Simulation summary

## Au ad-cluster of 3 atoms on Ag(111), most stable 3D or vertical isomer
r2SCAN+rVV10 results
shortest Au-Au distance in the cluster: 2.62 Å
nearest-neighbor distance to a surface Ag atom: 2.69 Å
total Bader charge of the cluster: -0.52 e
net spin magnetization of the cluster by Hirshfeld partitioning: 0.0 Bohr magnetons
cluster adhesion energy referenced to the unrelaxed gas-phase cluster in its supported shape (positive means bound): 5.01 eV

## Au ad-cluster of 5 atoms on Ru(0001), most stable 3D or vertical isomer
r2SCAN+rVV10 results
shortest Au-Au distance in the cluster: 2.74 Å
nearest-neighbor distance to a surface Ru atom: 2.68 Å
total Bader charge of the cluster: -0.95 e
net spin magnetization of the cluster by Hirshfeld partitioning: 0.0 Bohr magnetons
cluster adhesion energy referenced to the unrelaxed gas-phase cluster in its supported shape (positive means bound): 11.05 eV

## Au ad-cluster of 4 atoms on Cu(111), energetically best arrangement flat on the substrate
r2SCAN+rVV10 results
shortest Au-Au distance in the cluster: 2.70 Å
nearest-neighbor distance to a surface Cu atom: 2.49 Å
total Bader charge of the cluster: -1.00 e
net spin magnetization of the cluster by Hirshfeld partitioning: 0.0 Bohr magnetons
cluster adhesion energy referenced to the unrelaxed gas-phase cluster in its supported shape (positive means bound): 8.41 eV

## adsorbed gold cluster of 4 atoms on the clean Ta-terminated θ-TaN(0001) surface, energetically best arrangement flat on the substrate
DFT (PBEsol) results
shortest Au-Au distance in the cluster: 2.89 Å
nearest-neighbor distance to a surface Ta atom: 2.67 Å
total Bader charge of the cluster: -2.46 e
net spin magnetization of the cluster by Hirshfeld partitioning: 0.0 Bohr magnetons
cluster adhesion energy referenced to the unrelaxed gas-phase cluster in its supported shape (positive means bound): 12.84 eV

## a 3-atom Au cluster on monolayer WS2, lowest heaped or upright form
r2SCAN+rVV10 results
shortest Au-Au distance in the cluster: 2.58 Å
nearest-neighbor distance to a surface S atom: 2.32 Å
total Bader charge of the cluster: -0.01 e
net spin magnetization of the cluster by Hirshfeld partitioning: 0.5 Bohr magnetons
cluster adhesion energy referenced to the unrelaxed gas-phase cluster in its supported shape (positive means bound): 2.09 eV

## Au_6 cluster on TiN(111) with O at 100% of the next-layer N sites, energetically best arrangement flat on the substrate
r2SCAN+rVV10 results
remark: an idealized termination
shortest Au-Au distance in the cluster: 2.60 Å
nearest-neighbor distance to a surface O atom: 3.06 Å
total Bader charge of the cluster: 0.16 e
net spin magnetization of the cluster by Hirshfeld partitioning: 0.0 Bohr magnetons
cluster adhesion energy referenced to the unrelaxed gas-phase cluster in its supported shape (positive means bound): 1.33 eV

## gold cluster (n = 3) on a bare GaAs(110) substrate, most stable 3D or vertical isomer
r2SCAN+rVV10 results
shortest Au-Au distance in the cluster: 2.56 Å
nearest-neighbor distance to a surface As atom: 2.45 Å
total Bader charge of the cluster: -0.40 e
net spin magnetization of the cluster by Hirshfeld partitioning: 0.4 Bohr magnetons
cluster adhesion energy referenced to the unrelaxed gas-phase cluster in its supported shape (positive means bound): 3.61 eV

## gold cluster (n = 3) on a bare MgO(100) substrate, energetically best arrangement flat on the substrate
r2SCAN+rVV10 results
remark: the program warned about an electronic state; the flat form isn't level
shortest Au-Au distance in the cluster: 2.58 Å
nearest-neighbor distance to a surface O atom: 2.34 Å
total Bader charge of the cluster: -0.50 e
net spin magnetization of the cluster by Hirshfeld partitioning: 0.8 Bohr magnetons
cluster adhesion energy referenced to the unrelaxed gas-phase cluster in its supported shape (positive means bound): 2.28 eV

## Au_5 cluster on monolayer WSe$_2$, energetically best arrangement flat on the substrate
r2SCAN+rVV10 results
remark: the program warned about an electronic state; the flat form isn't level
shortest Au-Au distance in the cluster: 2.62 Å
nearest-neighbor distance to a surface Se atom: 2.60 Å
total Bader charge of the cluster: -0.19 e
net spin magnetization of the cluster by Hirshfeld partitioning: 0.8 Bohr magnetons
cluster adhesion energy referenced to the unrelaxed gas-phase cluster in its supported shape (positive means bound): 2.24 eV

## a 4-atom Au cluster on Rh(111), lowest flat-lying form
DFT (PBEsol) results
shortest Au-Au distance in the cluster: 2.77 Å
nearest-neighbor distance to a surface Rh atom: 2.66 Å
total Bader charge of the cluster: -0.45 e
net spin magnetization of the cluster by Hirshfeld partitioning: 0.0 Bohr magnetons
cluster adhesion energy referenced to the unrelaxed gas-phase cluster in its supported shape (positive means bound): 7.70 eV

## Au6/MoS$_2$ monolayer, freestanding, with 1 in 16 top S atoms vacant, energetically best arrangement flat on the substrate
r2SCAN+rVV10 results
remark: the flat form isn't level
shortest Au-Au distance in the cluster: 2.64 Å
nearest-neighbor distance to a surface S atom: 2.41 Å
total Bader charge of the cluster: 0.08 e
net spin magnetization of the cluster by Hirshfeld partitioning: 0.0 Bohr magnetons
cluster adhesion energy referenced to the unrelaxed gas-phase cluster in its supported shape (positive means bound): 2.79 eV

## Au ad-cluster of 2 atoms on W(110), most stable 3D or vertical isomer
r2SCAN+rVV10 results
shortest Au-Au distance in the cluster: 2.51 Å
nearest-neighbor distance to a surface W atom: 2.65 Å
total Bader charge of the cluster: -0.74 e
net spin magnetization of the cluster by Hirshfeld partitioning: 0.0 Bohr magnetons
cluster adhesion energy referenced to the unrelaxed gas-phase cluster in its supported shape (positive means bound): 3.86 eV

## Au_6 on clean α-Al$_2$O$_3$(0001), energetically best arrangement flat on the substrate
r2SCAN+rVV10 results
remark: the flat form isn't level
shortest Au-Au distance in the cluster: 2.61 Å
nearest-neighbor distance to a surface O atom: 2.37 Å
total Bader charge of the cluster: -0.38 e
net spin magnetization of the cluster by Hirshfeld partitioning: 0.0 Bohr magnetons
cluster adhesion energy referenced to the unrelaxed gas-phase cluster in its supported shape (positive means bound): 4.26 eV

## Au ad-cluster of 6 atoms on Ti(0001), most stable 3D or vertical isomer
DFT (PBEsol) results
remark: the program warned about an electronic state; the slab's magnetism may be an artefact
shortest Au-Au distance in the cluster: 2.77 Å
nearest-neighbor distance to a surface Ti atom: 2.55 Å
net spin magnetization of the cluster by Hirshfeld partitioning: 0.0 Bohr magnetons
cluster adhesion energy referenced to the unrelaxed gas-phase cluster in its supported shape (positive means bound): 17.21 eV

## gold cluster (n = 2) on a bare TaC(100) substrate, energetically best arrangement flat on the substrate
r2SCAN+rVV10 results
shortest Au-Au distance in the cluster: 2.79 Å
nearest-neighbor distance to a surface C atom: 2.59 Å
total Bader charge of the cluster: -0.93 e
net spin magnetization of the cluster by Hirshfeld partitioning: 0.0 Bohr magnetons
cluster adhesion energy referenced to the unrelaxed gas-phase cluster in its supported shape (positive means bound): 3.98 eV

## gold cluster (n = 3) on a bare GaN(10$\bar{1}$0) substrate, energetically best arrangement flat on the substrate
r2SCAN+rVV10 results
remark: the flat form isn't level
shortest Au-Au distance in the cluster: 2.58 Å
nearest-neighbor distance to a surface N atom: 2.10 Å
total Bader charge of the cluster: -0.32 e
net spin magnetization of the cluster by Hirshfeld partitioning: 0.5 Bohr magnetons
cluster adhesion energy referenced to the unrelaxed gas-phase cluster in its supported shape (positive means bound): 5.20 eV

## a 3-atom Au cluster on bare AlN(10-10), lowest heaped or upright form
r2SCAN+rVV10 results
shortest Au-Au distance in the cluster: 2.55 Å
nearest-neighbor distance to a surface N atom: 2.17 Å
total Bader charge of the cluster: -0.66 e
net spin magnetization of the cluster by Hirshfeld partitioning: 0.7 Bohr magnetons
cluster adhesion energy referenced to the unrelaxed gas-phase cluster in its supported shape (positive means bound): 4.58 eV